Within rev-vdW-DF2, the dissociation of adsorbed CH$_{3}$CH$_{2}$I into adsorbed C$_{2}$H$_{5}$ and I on I-precovered Ru(0001) (4.9 I atoms per nm²) (1.02 nm² cell) (remark: further bonds break past the saddle) is found to have a C-I separation at the saddle point for the dissociating bond of 2.80 Å, an absolute value of the transition-state imaginary frequency, frozen slab of 57 1/cm, a q$_{Bader}$(ads) at the TS of -0.08 e and a ZPE difference between transition state and initial state of -0.13 eV.